Calculated properties

Calculations on Sb_As in monoclinic Pd2AsTe [P2_1/c] (1 out of 8) with BEEF-vdW yield a density of states within about 0.4 eV of the Fermi level of 0.469 states/eV per atom.
With r2SCAN+SOC, we obtain for neutral V_Ag (next to 4 Ag and 8 Pt) in orthorhombic Pt5Ag3 [Cmmm] (cell size N_atoms = 32) a density of states within about 0.4 eV of the Fermi level of 0.836 states/eV per atom.
With HSEsol, we obtain for a neutral O interstitial in Sr2Zn4GeSi3 [P-4m2] (30-atom cell) a density of states within about 0.4 eV of the Fermi level of 0.148 states/eV per atom.
Calculations on orthorhombic Sr4Ag2Cu2Bi3As [Imm2] with r2SCAN yield a mean distance from Bi to its 3 nearest neighbours of 2.763 Å.
With HSE06, we obtain for the (111) surface plane of cubic La6CSb2 [Fm-3m] (5.8 Å thick film) (remark: doubtful: it includes the strain energy of another functional's geometry) a surface energy of 0.64 J/m².
With PBEsol, we obtain for Pb5SnSe6 [P2/m] a calculated band gap of 0.00 eV.
With r2SCAN, we obtain for PbGeSi14C4 [P1] a density of states within about 0.4 eV of the Fermi level of 0.046 states/eV per atom and an energy of mixing from GeSi7C2 and PbSi7C2 in the Cm structure of 1.015 meV/atom.
With HSE06, we obtain for the (010) surface of LuSeO3Cl [Pnma] (6.8 Å film) a surface energy of 0.37 J/m².
With r2SCAN, we obtain for In_Al in Cr4AlB6 MAB phase (1 out of 4) a density of states within about 0.4 eV of the Fermi level of 0.467 states/eV per atom.
Calculations on orthorhombic MoPt2SiGe2 [Pmc2_1] with HSE06 yield a calculated band gap of 0.00 eV.
Calculations on the (10-10) surface plane of rhombohedral Mg2LaAu4Zn [R-3m] (6.5 Å thick film) with r2SCAN+D3(BJ) yield a density of states within about 0.2 eV of the Fermi level of 0.381 states/eV per atom.
Calculations on a neutral Sc vacancy in Sc2Pt2In [P4/mbm] (30-atom cell, from the pure elements) with r2SCAN yield a formation energy of 3.59 eV.
Calculations on neutral V_Ir in tetragonal TiIrPt2 [P4/mmm] (cell size N_atoms = 32) with PBEsol yield a density of states within about 0.4 eV of the Fermi level of 0.483 states/eV per atom.
Calculations on the (11-20) surface plane of rhombohedral Na3SmBr6 [R-3] (3.7 Å thick film) with r2SCAN yield a magnetic moment of 0.50 μB per atom.
With HISS, we obtain for the (100) surface plane of monoclinic Ta4W4Mo3 [C2/m] (14.3 Å thick film) a work function of 3.83 eV.
With WC, we obtain for F_O in orthorhombic Zr4C3O [Cmmm] (1 out of 4) (remark: doubtful: it includes the strain energy of another functional's geometry) a substitution energy of 1.28 eV.
Calculations on the (100) surface of Li2CdSiS4 [I-4] (8.4 Å film) with HISS yield a calculated band gap of 4.03 eV. In experiments on bulk Li2CdSiS4 (orthorhombic, Pmn21), the band gap is 3.76 eV.
With r2SCAN, we obtain for neutral V_Pd (next to 3 Au, 4 Pd and 5 Pt) in monoclinic Pt3Pd4Au [C2/m] (32-atom simulation cell, with respect to the elemental phases) a formation energy of 0.99 eV.
With LDA, we obtain for a (110) surface slab of MgZrPd2 (around 9 Å in thickness) (remark: doubtful) a density of states within about 0.2 eV of the Fermi level of 0.686 states/eV per atom.
Calculations on neutral V_B in monoclinic CsBC4N4 [C2/c] (cell size N_atoms = 40) with r2SCAN yield a net spin moment of the cell of 1 μB and a largest spin moment on one atom of 0.094 μB.
With PET-OMat-S (machine-learned potential), we obtain for Hf2CuZn6 [P-3m1] an elastic constant C44 of 29.70 GPa, a Poisson's ratio (Hill average) of 0.385, a longitudinal speed of sound in a polycrystal of 3.790 km/s, a transverse speed of sound in a polycrystal of 1.641 km/s and an elastic Debye temperature of 219.7 K.
With PET-MAD-S 1.6 (machine-learned potential), we obtain for Al_In (site 3 of 5) in monoclinic Au4In5Sn3 [Cm] (1 out of 15) a substitution energy of 0.04 eV.
With PBEsol+U, we obtain for MnSeO4 [Pnma] (remark: not the ground state) a largest spin moment on one atom of 4.638 μB. Experiment gives it an ordered moment of 5 μB (CuSO4 type, for Mn, neutron diffraction).
With MACE-MPA-0 (machine-learned potential), we obtain for tetragonal Ca3La4 [I4/mmm] a volume of 39.2 Å³ per atom.